Calculated properties

peracetic acid oxidation of the Si-H bond of Si(OH)F2-H in water (1 M etchant, +3 explicit H2O, multi-step oxidation) was studied in ωB97M-V/SMD//B3LYP-D4 (remark: this method missed its lab check; the change with temperature is unreliable; probably too high, as this functional overestimates saddles with a long O-O bond), where its activation free energy at 80 °C (largest rise from the reactants or any earlier minimum) equals 94.7 kJ mol⁻¹ and its lg(k/s⁻¹) per bond from Eyring theory at 80 °C and c(etchant) = 1 mol/L equals -1.1.
Within ωB97M-V/SMD//B3LYP-D4, Si–O bond cleavage by aqueous HF2⁻ at SiF2-O in the SiF2O(SiH2O) ring (a cluster model of strained SiO2) (3 extra explicit H2O, [etchant] = 1 M, associative pathway) (remark: this method missed its lab check; the change with temperature is unreliable) is found to have an activation free energy at 80 °C (largest rise from the reactants or any earlier minimum) of 37.6 kJ mol⁻¹ and a lg(k/s⁻¹) per bond from Eyring theory at 80 °C and c(etchant) = 1 mol/L of 7.3.
the aqueous reaction of water with the AlN model cluster Al(OH)2(H2O)-NHAl(OH)2(H2O) that breaks the Al–N bond (hydrolyzed in pure water, 3 more waters included explicitly) was studied in ωB97M-V/SMD//B3LYP-D4 (remark: this method missed its lab check; the change with temperature is unreliable; the metal has fewer neighbors than in many solids, so may react far more easily than its film; the metal may hold too few waters; ωB97M-V's barriers on metals are below measured ones; forms with a further bridge, which can be much lower, were left out), where its activation free energy at 80 °C (largest rise from the reactants or any earlier minimum) equals 62.4 kJ mol⁻¹, its log10 of the pseudo-first-order Eyring rate constant per bond in s⁻¹ at 80 °C in pure water equals 3.6, its activation free energy at 160 °C (largest rise from the reactants or any earlier minimum) equals 74.2 kJ mol⁻¹ and its log10 of the pseudo-first-order Eyring rate constant per bond in s⁻¹ at 160 °C in pure water equals 4.0.
the aqueous cleavage of the Si-Ge bond of SiH2(OH)-Ge(GeH3)3 (a cluster model of SiGe) by F⁻ (3 further explicit waters, etchant at 1 mol/L, associative path) was studied in ωB97M-V/SMD//B3LYP-D4 (remark: this method missed its lab check; the change with temperature is unreliable; ωB97M-V's barriers for Ge and SiGe are far above those from measured etch rates), where its activation free energy at 80 °C (largest rise from the reactants or any earlier minimum) equals 58.6 kJ mol⁻¹ and its lg(k/s⁻¹) per bond from Eyring theory at 80 °C and c(etchant) = 1 mol/L equals 4.2.
Within ωB97M-V/SMD//B3LYP-D4, aqueous-phase Si–O bond scission in the SiO2 model cluster Si(OH)3-OSiH3 by H2O with the assistance of F⁻ (3 extra explicit H2O, [etchant] = 1 M, associative pathway) (remark: this method missed its lab check; the change with temperature is unreliable) is found to have an activation free energy at 80 °C (largest rise from the reactants or any earlier minimum) of 80.1 kJ mol⁻¹ and a lg(k/s⁻¹) per bond from Eyring theory at 80 °C and c(etchant) = 1 mol/L of 1.0.
H2SO4-induced splitting of Si(OSiH3)2(OH)-OSiH3 (SiO2 model cluster) at its Si–O bond under aqueous conditions (3 additional explicit water molecules, 1 M preassociated etchant, associative pathway) was studied in ωB97M-V/SMD//B3LYP-D4 (remark: this method missed its lab check; the change with temperature is unreliable), where its activation free energy at 80 °C (largest rise from the reactants or any earlier minimum) equals 80.8 kJ mol⁻¹, its per-bond log10 TST rate (rate in s⁻¹) for 1 M preassociated etchant at T = 80 °C equals 0.9, its activation free energy at 160 °C (largest rise from the reactants or any earlier minimum) equals 98.5 kJ mol⁻¹ and its per-bond log10 TST rate (rate in s⁻¹) for 1 M preassociated etchant at T = 160 °C equals 1.1.
H3PO4-induced splitting of Ga(OH)2(H2O)-OGa(OH)2(H2O) (Ga2O3 model cluster) at its Ga–O bond under aqueous conditions (extra explicit waters: 3, etchant: 1 M, path: new group binds to the metal first) was studied in ωB97M-V/SMD//B3LYP-D4 (remark: this method missed its lab check; the change with temperature is unreliable; the metal has fewer neighbors than in many solids, so may react far more easily than its film; the metal may hold too few waters; ωB97M-V's barriers on metals are below measured ones; forms with a further bridge, which can be much lower, were left out), where its activation free energy at 80 °C (largest rise from the reactants or any earlier minimum) equals 35.5 kJ mol⁻¹, its lg(k/s⁻¹) per bond from Eyring theory at 80 °C and c(etchant) = 1 mol/L equals 7.6, its activation free energy at 160 °C (largest rise from the reactants or any earlier minimum) equals 40.6 kJ mol⁻¹ and its lg(k/s⁻¹) per bond from Eyring theory at 160 °C and c(etchant) = 1 mol/L equals 8.1.
Within ωB97M-V/SMD//B3LYP-D4, the hydrolytic cleavage by H3O⁺(aq) of the Si–N bond in Si(OSiH3)3-NHSiH3 (a molecular model of SiO_xN_y) (3 extra explicit H2O, [etchant] = 1 M, associative pathway) (remark: this method missed its lab check; the change with temperature is unreliable; ωB97M-V's Si-N barriers are far below those from measured etch rates) is found to have an activation free energy at 80 °C (largest rise from the reactants or any earlier minimum) of 64.3 kJ mol⁻¹, a lg(k/s⁻¹) per bond from Eyring theory at 80 °C and c(etchant) = 1 mol/L of 3.4, an activation free energy at 160 °C (largest rise from the reactants or any earlier minimum) of 80.2 kJ mol⁻¹ and a lg(k/s⁻¹) per bond from Eyring theory at 160 °C and c(etchant) = 1 mol/L of 3.3.
Si–C bond scission in Si(NH2)3-CH2SiH3, a molecular model of SiCN, via acidic hydrolysis with H3O⁺ in water (3 extra explicit H2O, [etchant] = 1 M, associative pathway) was studied in ωB97M-V/SMD//B3LYP-D4 (remark: this method missed its lab check; the change with temperature is unreliable; probably overstates the barrier, as another protonated group would leave first), where its activation free energy at 80 °C (largest rise from the reactants or any earlier minimum) equals 143.1 kJ mol⁻¹, its lg(k/s⁻¹) per bond from Eyring theory at 80 °C and c(etchant) = 1 mol/L equals -8.3, its activation free energy at 160 °C (largest rise from the reactants or any earlier minimum) equals 144.1 kJ mol⁻¹ and its lg(k/s⁻¹) per bond from Eyring theory at 160 °C and c(etchant) = 1 mol/L equals -4.4.
Within ωB97M-V/SMD//B3LYP-D4, Ge–O bond scission in GeH2(SiH3)-OH, a molecular model of SiGe, via acidic hydrolysis with H3O⁺ in water (3 extra explicit H2O, [etchant] = 1 M, associative pathway) (remark: this method missed its lab check; the change with temperature is unreliable) is found to have an activation free energy at 80 °C (largest rise from the reactants or any earlier minimum) of 42.6 kJ mol⁻¹, a lg(k/s⁻¹) per bond from Eyring theory at 80 °C and c(etchant) = 1 mol/L of 6.6, an activation free energy at 160 °C (largest rise from the reactants or any earlier minimum) of 57.4 kJ mol⁻¹ and a lg(k/s⁻¹) per bond from Eyring theory at 160 °C and c(etchant) = 1 mol/L of 6.0.
H3PO4-induced splitting of MoO2(OH)-OMoO2OH (MoO3 model cluster) at its Mo–O bond under aqueous conditions (extra explicit waters: 3, etchant: 1 M, path: new group binds to the metal first) was studied in ωB97M-V/SMD//B3LYP-D4 (remark: this method missed its lab check; the change with temperature is unreliable; the metal has fewer neighbors than in many solids, so may react far more easily than its film; the metal may hold too few waters; ωB97M-V's barriers on metals are below measured ones; forms with a further bridge, which can be much lower, were left out), where its activation free energy at 80 °C (largest rise from the reactants or any earlier minimum) equals 42.1 kJ mol⁻¹, its lg(k/s⁻¹) per bond from Eyring theory at 80 °C and c(etchant) = 1 mol/L equals 6.6, its activation free energy at 160 °C (largest rise from the reactants or any earlier minimum) equals 62.8 kJ mol⁻¹ and its lg(k/s⁻¹) per bond from Eyring theory at 160 °C and c(etchant) = 1 mol/L equals 5.4.
the aqueous cleavage of the Si-O bond of Si(OH)3-OCH3 (a cluster model of deposited SiO2) by F⁻ (3 extra explicit H2O, [etchant] = 1 M, associative pathway) was studied in ωB97M-V/SMD//B3LYP-D4 (remark: this method missed its lab check; the change with temperature is unreliable), where its activation free energy at 80 °C (largest rise from the reactants or any earlier minimum) equals 84.1 kJ mol⁻¹ and its lg(k/s⁻¹) per bond from Eyring theory at 80 °C and c(etchant) = 1 mol/L equals 0.4.
the aqueous cleavage of the Si-H bond of Si(AsH2)(SiH3)(OH)-H (a cluster model of silicon with arsenic) by HF2⁻ (3 extra explicit H2O, [etchant] = 1 M, associative pathway) was studied in ωB97M-V/SMD//B3LYP-D4 (remark: this method missed its lab check; the change with temperature is unreliable), where its activation free energy at 80 °C (largest rise from the reactants or any earlier minimum) equals 67.7 kJ mol⁻¹ and its lg(k/s⁻¹) per bond from Eyring theory at 80 °C and c(etchant) = 1 mol/L equals 2.9.
Within ωB97M-V/SMD//B3LYP-D4, the aqueous cleavage of the Ga-O bond of GaF2(H2O)-OGa(OH)2(H2O) (a cluster model of Ga2O3) by acid hydrolysis with H3O⁺ (3 further explicit waters, etchant at 1 mol/L, hydrolysis) (remark: this method missed its lab check; the change with temperature is unreliable; the metal has fewer neighbors than in many solids, so may react far more easily than its film; the metal may hold too few waters; ωB97M-V's barriers on metals are below measured ones; forms with a further bridge, which can be much lower, were left out) is found to have an activation free energy at 80 °C (largest rise from the reactants or any earlier minimum) of 43.3 kJ mol⁻¹, a lg(k/s⁻¹) per bond from Eyring theory at 80 °C and c(etchant) = 1 mol/L of 6.5, an activation free energy at 160 °C (largest rise from the reactants or any earlier minimum) of 45.8 kJ mol⁻¹ and a lg(k/s⁻¹) per bond from Eyring theory at 160 °C and c(etchant) = 1 mol/L of 7.4.
Si–N bond scission in Si(OH)3-NHBH2, a molecular model of SiBN, via acidic hydrolysis with H3O⁺ in water (3 extra explicit H2O, [etchant] = 1 M, associative pathway) was studied in ωB97M-V/SMD//B3LYP-D4 (remark: this method missed its lab check; the change with temperature is unreliable; probably too high, as the hydronium must stay beside the bond; ωB97M-V's Si-N barriers are far below those from measured etch rates), where its activation free energy at 80 °C (largest rise from the reactants or any earlier minimum) equals 100.6 kJ mol⁻¹, its lg(k/s⁻¹) per bond from Eyring theory at 80 °C and c(etchant) = 1 mol/L equals -2.0, its activation free energy at 160 °C (largest rise from the reactants or any earlier minimum) equals 114.1 kJ mol⁻¹ and its lg(k/s⁻¹) per bond from Eyring theory at 160 °C and c(etchant) = 1 mol/L equals -0.8.
Ge–Ge scission by NH3 in aqueous media (germanium modeled as the GeH2(GeH3)–GeH3 cluster) (reactants plus 3 explicit H2O, etchant conc. 1 M, direct non-adduct route) was studied in ωB97M-V/SMD//B3LYP-D4 (remark: this method missed its lab check; the change with temperature is unreliable; ωB97M-V's barriers for Ge and SiGe are far above those from measured etch rates), where its activation free energy at 80 °C (largest rise from the reactants or any earlier minimum) equals 164.4 kJ mol⁻¹ and its lg(k/s⁻¹) per bond from Eyring theory at 80 °C and c(etchant) = 1 mol/L equals -11.5.